DFT results

CsBC4N4 (C2/c), Ge substituting for B, 1 in 4 by PET-OMat-S (machine-learned potential) → substitution energy 3.32 eV
MgAgAs-type GePtTi, Ge-site Pb, 1 out of 8 by DFT (r2SCAN) → substitution energy 1.36 eV